DFT results

When Ga on As's site next to Mg on Ga's site in zinc-blende GaAs (space group F-43m) (charge -1, atom: As with 3 Ga at 2.43 to 2.44 Å and 1 Mg at 2.52 Å, 2.5 Å from the defect) is calculated with r2SCAN, the net Bader charge on As in the ground state is -0.97 e and the Bader charge difference Δq of As (defective minus pristine crystal) is -0.30 e.